Calculated properties

Compound  Space group  Case  Functional  Optical absorption threshold at 10 per micron [eV]  Optical reflectivity at a wavelength of 589 nm [%]  Index of refraction at 589 nm  Optical extinction coefficient at a wavelength of 589 nm  Index of refraction at 193 nm  Optical extinction coefficient at a wavelength of 193 nm  expt.
SrTa₂O₆  P4/mmm  (001) in-plane biaxial strain of +2%  TPSS  3.335  17.51  2.439  0.000  0.803  1.084  -
Lu₂O₃  Cmcm  (010) in-plane biaxial strain of -3%, no out-of-plane cell relaxation  r²SCAN  4.408  13.77  2.180  0.000  2.542  0.430  unstrained Lu2O3 (C, Ia-3): refractive index 1.927 (at 589 nm)
Ca₅Bi₂O₂  P4/mmm  -  GGA-PBEsol  1.488  33.37  3.385  1.045  1.034  1.716  -
monoclinic Ba₂BiTaO₆  -  -  GGA-PBEsol  3.180  19.90  2.611  0.000  1.788  1.332  -